{"compound": "BaSrPb2O6", "space_group": "I-42m", "method": "MACE-MPA-0 (machine-learned potential)", "formation energy [eV/atom]": -1.85}